DFT results

crystal, symmetry, system, theory, remark, result
BaP3, C2/m, -, r2SCAN, -, shear modulus 25 GPa; Young's modulus (Y) 64 GPa
trigonal Mg2CaN2, "P-3m1, trigonal", "gap: HSE06, wavelength: 405, thickness: 500", "r²SCAN with independent particles and HSE06's gap, at long wavelengths", -, zero-frequency IPA refractive index n(0) 2.20; long-wavelength birefringence in the independent-particle approximation 0.085
ZnV2O6, C2/c, temperature: 300, "Boltzmann equation in PET-MAD, on a structure that the potential relaxed and DFT didn't", -, "orientationally averaged κph at room temperature from the BTE with MLIP force constants 2.10 W/(m K); BTE-calculated κ_latt in the direction of easiest heat flow at room temperature (ML interatomic potential) 2.95 W/(m K); lowest directional lattice thermal conductivity at room temperature from the Boltzmann transport equation with a machine-learning interatomic potential 1.40 W/(m K); κph anisotropy ratio (max/min, 300 K, MLFF + BTE) 2.11; Tr(κL)/3 of the isotope-pure crystal at room temperature from the phonon Boltzmann equation with an ML interatomic potential 2.10 W/(m K); MLIP-BTE average phonon linewidth normalized by frequency at room temperature 5.82 %"
orthorhombic Ga2InN3, "Cmc2_1, orthorhombic", -, "an independent-particle absorption spectrum (r²SCAN, shifted to G0W0's gap)", -, threshold energy hν for an absorption coefficient of 1 per micron 2.33 eV; calculated absorption onset relative to the band gap 0.02 eV; Δn at 589 nm 0.019; n at 589 nm 2.49
monoclinic V6CdCu9Rb2O26, "Pm, monoclinic", -, "harmonic phonons (r²SCAN+U, with PBEsol+U's Born charges)", -, "lowest optical phonon frequency at Γ from r2SCAN+U (negative if imaginary) 32 cm⁻¹; highest Γ-point phonon frequency without LO-TO splitting (r2SCAN+U) 945 cm⁻¹; minimum phonon frequency over cell-doubling q-points calculated with r2SCAN+U (negative values indicate imaginary modes) 8 cm⁻¹; imaginary soft-mode frequency from r2SCAN with a Hubbard U correction (most negative value, 0 if none) 0 cm⁻¹; maximum phonon frequency ω_max calculated with r²SCAN+U 985 cm⁻¹; mean phonon wavenumber at the r²SCAN+U level 355 cm⁻¹"
cubic Cd3CaSe4, "P-43m, cubic", (331) slab, r²SCAN+rVV10, may be polar, specific surface energy 0.6 J m⁻²
Al2HfO5, Cmcm, -, PBE0, -, high-frequency dielectric constant ε∞ 3.22; lowest zone-centre optical mode frequency -39 cm⁻¹; highest zone-centre phonon wavenumber with the longitudinal-optical (LO) correction 939 cm⁻¹
cubic AlMnRu2, "Fm-3m, cubic", -, r2SCAN, -, E_form -0.5 eV per atom
rhombohedral ZrYN2, "R-3m, rhombohedral", -, r²SCAN with the coupling to phonons, -, "Sommerfeld coefficient γ (r2SCAN, SOC-corrected where applicable) 3.20 mJ/(mol K²)"
Ca3TeO6, P21/c, -, DD-r²SCANH with spin-orbit coupling, -, calculated VBM–CBM gap 7.0 eV
rhombohedral V4Zn3AgO12, "R-3, rhombohedral", -, r²SCAN+U, -, bulk modulus B0 218 GPa
rhombohedral WLa6O12, "R-3, rhombohedral", -, r2SCAN, -, electronic dielectric permittivity εel (r2SCAN meta-GGA) 4.39